Calculated properties

* YAuO2 [P6_3/mmc], uniaxial strain ε = +3% along [11-20]: AM05 CBM effective mass 0.43 m0
* MgHg2Zn2Te5 [Imm2]: r²SCAN CBM effective mass 0.08 m0
* C9H5N [P-1], ε_biax = -1.5% in the (001) plane: AK13 CBM effective mass 4.79 m0
* NaCu2VS4 [P-42m], uniaxial strain ε = +1.2% along [110]: DFT-LDA CBM effective mass 2.51 m0